DFT results

hybrid DFT (HSE06) predicts that the (Al_Ga + Mn_Ga) complex in α-GaN (charge 0, spin 2, about Cs symmetry, nucleus: Ga with 4 N at 1.94 to 1.95 Å, 3.2 Å from the atom with the most spin, mean of 2 alike) (remark: the isotropic part lacks core polarization) has an isotropic ⁶⁹Ga hyperfine coupling a of 16.4 MHz and an axial ⁶⁹Ga hyperfine coupling b (A∥ = a + 2b) of 1.24 MHz.